First-principles data

Crystal; Space group; System; Theory; Remark; Result
BaMnIn₃; Pm3̄m; -; PET-OMat-S (machine-learned potential); -; bulk modulus K 46 GPa
GdYPd₆In; P3m1; -; DFT-PBEsol; -; enthalpy of formation -0.71 eV per atom
In₅GaSb₆; C2; -; HISS+SOC; -; "computed Eg^dir 0.311 eV; mh* (harmonic average over directions) 0.042 mₑ"
Ge₂SnF₈; C2/m; two-dimensional (2D) nanosheet, 3L; hybrid DFT (HSE06); -; valence band maximum below the vacuum level 7.81 eV
magnesium metasilicate post-perovskite; -; Hf dopant on a Mg site (HfMg), sublattice concentration 1/12; DFT-PBEsol; doubtful: two programs disagree under PBEsol; substitution energy 3.69 eV
ScZr₃Ru₄; R3̄m; Mg dopant on a Sc site (MgSc), sublattice concentration 1/4; DFT-PBEsol; -; DOS near EF (about ±0.4 eV) 0.334 states/eV per atom
yttrium(III) selenide (Y₂Se₃); R3̄c; (101̄1) facet, 8.8 Å thin film; TASK; -; valence band maximum below the vacuum level 6.84 eV
fluorite-type cobalt disilicide; Fm3̄m; -; DFT-PBEsol; -; DOS near EF (about ±0.4 eV) 0.351 states/eV per atom
(0 1 0) Mg₂CdO₃ surface; Cc; 10.1 Å thin film; r2SCAN+D3(BJ)-ATM; -; valence band maximum below the vacuum level 5.67 eV
Pb3Sn2Se4Te; R3m; -; hybrid DFT (HSE06); -; computed band gap 0.49 eV
In₆AlGa₃P₂As₈; C2; -; GAM; doubtful: it includes the strain energy of another functional's geometry; formation energy referenced to the Imm2 phases of In₃Al₂PAs₄ and In₃Ga₂PAs₄ 1.242 meV atom⁻¹
Sc₅PdNi₄; P4/mmm; -; DFT (r2SCAN); -; "a-axis lattice constant 3.174 Å; c lattice constant 15.93 Å; crystallographic density Dx 5.856 g cm⁻³; mean NN distance 2.739 Å; minimum distance between any two atoms 2.725 Å"